[HSE06] In2AlP2As (space group P3m1), Zn substituting for In (site 1 of 4), 1 in 16 (remark: doubtful): net spin moment of the cell = 0.000 μB, largest spin moment on one atom = 0.000 μB
[PBEsol+D3(BJ)] Ba3InSe4Cl (space group I4/mcm), substitutional Sn impurity at the In site (Sn_In), site fraction 1/4 (remark: doubtful: the moment doesn't fit the electron count, so bands are partly filled on this k-mesh): net spin moment of the cell = 0.743 μB, largest spin moment on one atom = 0.150 μB
[r2SCAN+D3(BJ)] MgCd2Sn3O6 (magnesium cadmium tin oxide) (space group P1), substitutional P impurity at the O site (P_O) (next to 2 Cd and 2 Sn), site fraction 1/12: net spin moment of the cell = 1 μB, largest spin moment on one atom = 0.235 μB
[r2SCAN] TiMoSTe3 (space group P3m1), neutral S-on-Mo antisite (S_Mo), 54-atom simulation cell (remark: doubtful): net spin moment of the cell = 0.284 μB, largest spin moment on one atom = 0.337 μB
[B3PW91] Sn2GeSi5 (space group P3m1), Sb substituting for Ge (site 2 of 2), 1 in 6 (remark: doubtful): net spin moment of the cell = 1 μB
[r2SCAN+rVV10] ferroelectric LiTaO3 (space group R3c), Zn substituting for Ta, 1 in 8: net spin moment of the cell = 3 μB, largest spin moment on one atom = 0.777 μB
[PBEsol+U] VMoF6 (vanadium molybdenum fluoride) (space group R-3), neutral Mo-on-vanadium antisite (Mo_V), 32-atom simulation cell: net spin moment of the cell = 21 μB, largest spin moment on one atom = 2.557 μB
[r2SCAN] SrZrO3 (space group C2/m), neutral Sr vacancy, 40-atom cell: net spin moment of the cell = 2.006 μB, largest spin moment on one atom = 0.488 μB